Simulation summary

TaN (tantalum(III) nitride) (space group P-6m2, #187), free-standing (0001) nanofilm (thickness 0.72 nm), 5 atomic layers, both faces Ta-terminated, with 6.7 H atoms/nm² adsorbed in an ordered layer on the top face, in a competing nonmagnetic state | r2SCAN (remark: functionals differ widely on its moments; not relaxed again in its lowest spin state; the magnetic state may be spurious) | relative energy per 11-atom cell (above its spin state with moments of up to 0.17 μB that sum to 0.35 μB): 0.006 eV